At the HSE06-D3(BJ)//r2SCAN+rVV10 level, the reaction MoCl5 → MoCl4* + Cl* at a full inhibitor layer of 3-hexyne (bound by hexyne + H* → C6H11*; 2.7 per nm²), less one molecule per cell, on non-crystalline TiO2 with 4.1 surface OH groups per square nanometer (1.46 nm² cell) (remark: not checked against measurements; one patch of a glass that a learned potential made) shows a reaction energy (from the separated reactants to the adsorbed products) of -1.49 eV.

According to transition-state theory on optB88-vdW//r2SCAN+rVV10, the reaction Mo(MeCp)(CO)2(NO) → O* + C8H7MoNO2* (Mo(MeCp)(CO)2(NO) = dicarbonyl(methylcyclopentadienyl)(nitrosyl)molybdenum) at a full inhibitor layer of acetic acid (bound by AcOH → C2H3O* + O* + ½ H2; 3.9 per nm²), less one molecule per cell, on bare Mo(110) (1.54 nm² cell, gas at 10 Pa) (remark: not checked against measurements; an unconfirmed saddle; with estimated vibrations) has a log10 of the reverse rate constant in s⁻¹ (250 °C) of -5.7 and a log10 of the reaction probability per collision (250 °C) of 0.0.

According to r²SCAN, wurtzite ZnO with Li on 8.33% of the cation sites and In on 8.33% of the cation sites (stress-free, one quasi-random Zn40Li4In4O48 cell, single domain) (remark: the same calculation in r2SCAN+rVV10 missed its lab check) has a piezoelectric constant d33 of 15.9 pm/V, a piezoelectric constant d31 of -7.4 pm/V, a piezoelectric constant d15 of -13.7 pm/V and a piezoelectric constant d33,f of a clamped film (along c) of 7.57 pm/V.

According to r2SCAN+rVV10, the etch step (*O)SiF3 + CH2F2(g) → *OCH2F + SiF4(g) (CH2F2 breaking the last Si-O back bond; once the site has reacted with 2 HF) on noncrystalline SiO2 surface with 4.1 OH per 100 Å² (at the Si that starts bonded to F at 1.56, F at 1.57, F at 1.57 and O at 1.60 Å, whose 1.60 Å bond breaks, 1.45 nm² cell) (remark: not checked against measurements; a better way to the gas may need less; one patch of a glass that a learned potential made; one site of one small amorphous model; the surface is metastable, as it has a lower form) has a desorption energy of the gaseous product of 0.42 eV.

According to LAK on r2SCAN geometries, a Zn atom (neighbours O at 1.85, 1.95 and 1.96 Å; nearest metal Ga at 3.01 Å; 2.14 Å from the defect) at an O vacancy (charge +1; the missing O was bonded to 1 Ga and 2 Zn; nearest metals Ga at 1.7 Å, Zn at 2.0 Å, Zn at 2.1 Å, Zn at 2.9 Å and Zn at 3.8 Å) in amorphous gallium zinc oxide with an atomic Ga:Zn ratio of 1:1 (remark: a learned potential made the glass; this form is never the stable one in HSE06) has a net s spin on the atom (in its PAW sphere) of -0.002 electrons, a net p spin on the atom (in its PAW sphere) of 0.009 electrons and a net d spin on the atom (in its PAW sphere) of 0.016 electrons.

At the r2SCAN+rVV10 level, the band of the symmetric Hf-Cl stretch of Cl bonded to Hf (one mode per cell) at the reacting site after the step O-H* + HfCl4 → O-HfCl3* + HCl on hydroxylated bixbyite In2O3(111), with 3.4 bridging OH per nm² (1.8 nm² cell) (remark: not checked against measurements; the product may have lower forms; less sure, as it couples to atoms that were held) shows an infrared intensity (per cell, field normal to the surface) of 11 km/mol.

According to r2SCAN+rVV10, antipolar orthorhombic (Pbca) Hf0.5Zr0.5O2 with Ga on 12.5% of the cation sites and compensating vacancies on 3.12% of the O sites (stress-free, one quasi-random Hf14Zr14Ga4O62 cell) has an effective coordination number of O of 3.3 and a mean bond length of O of 2.112 Å.

At the r2SCAN + transition-state theory with r2SCAN vibrations level, the Pd adatom on a Fe2P-type Pd2Si(10-10) surface terminated by both Pd and Si atoms (ideal cut, lowest-energy termination) (remark: this method missed its lab check on pure metals' adatoms; the vibrations may not be converged with the k-points; a lower path may exist; the crystal distorts easily, so it may depend on the cell; may be far off, as the crystal is nearly unstable) shows a log10 of the defect's own diffusion coefficient in cm²/s at 300 °C (across [001]) of -17.6, a log10 of the surface mass-transport diffusivity δD in cm³/s at 100 °C (across [001], stoichiometric crystal) of -37.5, a log10 of the surface mass-transport diffusivity δD in cm³/s at 300 °C (across [001], stoichiometric crystal) of -27.9 and a log10 of the surface mass-transport diffusivity δD in cm³/s at 400 °C (across [001], stoichiometric crystal) of -25.2.

At the LAK on r2SCAN geometries level, an In atom (neighbours O at 2.15, 2.17, 2.30, 2.32 and 2.45 Å; nearest metal Zn at 3.15 Å; 2.11 Å from the defect) with the most spin in its sphere at an O vacancy (charge +1; the missing O was bonded to 2 In, 1 Ga and 1 Zn; nearest metals In at 2.1 Å, Zn at 2.3 Å, In at 2.6 Å, In at 3.2 Å and Ga at 3.2 Å) in non-crystalline In–Ga–Zn oxide with [In]:[Ga]:[Zn] = 5:1:3 (remark: a learned potential made the glass; it may ionize in a larger cell; this form is never the stable one in HSE06) shows a net s spin on the atom (in its PAW sphere) of 0.142 electrons, a net p spin on the atom (in its PAW sphere) of 0.078 electrons and a net d spin on the atom (in its PAW sphere) of -0.002 electrons.

At the PBE0-D3(BJ) on r2SCAN+rVV10 geometries level, the reaction Si-O + H2O → Si-OH + H-O of one molecule with one Si-O bond in Na2Si2O5 in the amorphous state (at one 1.58 Å bond picked as typical, with the attacked Si bonded to 4 O, and the leaving O to 1 Si and 3 Na at angles of 92°, 108° and 132° to the bond) (remark: barely checked against measurements; a learned potential made the glass; other bonds change too; probably about 0.2 eV too low, to judge by coupled cluster on molecules; the search is unsure in glasses with a metal; includes the molecule's move from another atom, where it may react more easily; the attacked bond doesn't fully break) shows an activation barrier (from the molecule's lowest state beside the bond) of 0.84 eV.

According to ωB97M-V//ωB97X-D3(BJ), dissociative electron capture by gaseous Co(SiCl3)(CO)2 to form the Co(SiCl3)(CO)⁻ anion and neutral CO (remark: not checked against measurements; a ground state's spin is unsure) has a thermochemical threshold energy at 0 K of -1.25 eV.

At the HSE06-D3//r2SCAN+rVV10 level, Si2Cl6 on the Si(100)-(2×1):H surface, one H on every dimer atom (coverage 0.85 per nm², intact) (remark: not checked against measurements) shows an adsorption energy (negative if bound) of -0.70 eV.